Simulation summary

crystal	case	functional	remark	lowest eigenvalue of the elastic dipole tensor in charge state -2, with the Fermi level at the VBM (positive for lattice expansion) [eV]	elastic dipole P_mid (intermediate eigenvalue, positive for outward expansion of the crystal), charge -2, EF = VBM [eV]	P_max(q = -2, EF = E_VBM), largest eigenvalue of the elastic dipole tensor (positive = expansion) [eV]
c-boron nitride	Be_B-C_B associate, ground-state configuration in each charge state	DFT-HSE06	the pair may not be bound; not checked against measurements	6.6	14.3	28.4